rev-vdW-DF2 run on the reaction MoO2Cl2* + H* → MoO2Cl* + HCl* on Mo(110) (remark: this method puts whole depositions too far uphill) finished: energy of reaction with all species adsorbed separately = 2.11 eV
PBEsol on HSE06 geometries run on alpha-quartz silica, Sn substituting for Si complexed with the O self-interstitial, charge +1, spin 1/2, about C1 symmetry, nucleus: O with 1 O at 1.32 Å and 1 Sn at 2.20 Å, part of the defect and with the most spin finished: isotropic ¹⁷O HFCC = -20.7 MHz, uniaxial hyperfine constant b of the oxygen-17 nucleus (A∥ = a + 2b) = -89.7 MHz, e²qQ/h for ¹⁷O = 13.6 MHz, Voronoi spin population of the atom = 0.528 electrons
transition-state theory on ωB97M-V//r2SCAN+rVV10 run on amorphous Al2O3 with 7.2 OH per nm², reaction O-[C3H9Si]* + MoO2Cl2 → O-MoO2Cl* + [C3H9Si]Cl at a full inhibitor layer of hexamethyldisilazane (bound by SiMe3(NHSiMe3) + H* → SiC3H9* + SiC3H11N; 2.7 per nm²), less one molecule per cell,, 1.11 nm² cell, gas at 10 Pa (remark: not checked against measurements; one patch of a glass that a learned potential made; the slab has a lower form; with estimated vibrations) finished: common logarithm of the forward reaction rate coefficient (per second, from the adsorbed state) at 400 °C = 0.6
detailed balance with unit sticking on rev-vdW-DF2 run on Ru(dmbd)(CO)3 adsorbed on Ru(10-15), dmbd: 2,3-dimethylbutadiene (remark: this method missed its lab check on binding energies) finished: log10 k_des(200 °C) in s⁻¹ = -22.8, log10 k_des(300 °C) in s⁻¹ = -15.1, log10 k_des(400 °C) in s⁻¹ = -9.8
optB88-vdW//rev-vdW-DF2 run on FeSi-type cobalt monosilicide (remark: not checked against measurements) finished: Gibbs energy of formation, harmonic approximation, 200 °C = -0.467 eV/atom, Gibbs energy of formation, harmonic approximation, 300 °C = -0.465 eV/atom, Gibbs energy of formation, harmonic approximation, 400 °C = -0.463 eV/atom
LAK run on cubic Laves phase Au2Bi, structure optimized with r2SCAN finished: product of bulk resistivity and electron mean free path, ρ₀λ, for constant mean free path = 21.5 ×10⁻¹⁶ Ω m²
r2SCAN+rVV10 run on clean Si(111)-2×2 with adatoms, band of the antisymmetric Si-H stretch of SiH2 bonded to Cl and Si (one mode per cell) at the reacting site after the step SiH2Cl2(g) → SiH2Cl* + Cl* (at an adatom and the nearest rest atom (bare Si and bare Si)), 1.5 nm² per periodic cell (remark: the product may have lower forms) finished: average length of the bonds undergoing the stretching vibration = 1.483 angstrom, Cartesian IFC between the bonded atoms in the bond direction = 16.8 eV/Å²
r2SCAN with HSE06 band edges run on zinc-blende GaP (F-43m), interstitial Cr (remark: a lower state may be missing) finished: zero-phonon line for hole capture in charge state 0 = 2.00 eV, E_rel (h⁺ capture at q = 0) = 0.30 eV, mean energy of the phonons coupled to hole capture by a centre of charge 0 = 27 meV, lower limit on the Huang–Rhys factor for hole capture by a center of charge 0 = 11.1, classical energy barrier for hole capture by multiphonon emission at charge 0 = 2.44 eV, free-to-bound emission linewidth at room temperature (hole capture in charge state 0) = 0.30 eV
r2SCAN-D4//PBE0-D3(BJ) run on the gas-phase reaction RhCp(CO)2 + H2 → RhH(CO)2 + CpH (remark: not checked against measurements) finished: ΔH(298 K) of reaction = 184.3 kJ/mol
r2SCAN+rVV10 run on bare C54-TiSi2(001), surface Ti atom (bonded to 5 Si, and to Cl of the adsorbate; 0.1 Å above the adsorbate-free surface's top heavy atom) beside reacted HCl (split into Cl (on Ti) and H (on Si and Ti)), coverage 0.64 per nm² (remark: the thin slab distorts; the surface is metastable, as it has a lower form; includes a rearrangement of the slab; other products may be lower) finished: d_min(Ti–Si) = 2.62 angstrom, Ti-Si bond length (max) = 2.80 angstrom, length of the Ti-Cl bond to the adsorbed species = 2.49 angstrom
B2GP-PLYP-D3(BJ)//ωB97X-D3(BJ) run on vapor-phase elimination of atomic Cl from ScCl2Br to give ScClBr (remark: not checked against measurements) finished: BDE at 0 K = 5.27 eV
scalar-relativistic r2SCAN run on single gas-phase pair of neutral F and Br atoms, head-on approach along the lowest potential curve found, at the stated c.m. energy (remark: not checked against measurements) finished: classical turning point at 1 eV = 1.392 angstrom, classical turning point at 3 eV = 1.333 angstrom, classical turning point at 10 eV = 1.210 angstrom, classical turning point at 30 eV = 1.050 angstrom, classical turning point at 100 eV = 0.846 angstrom, classical turning point at 300 eV = 0.644 angstrom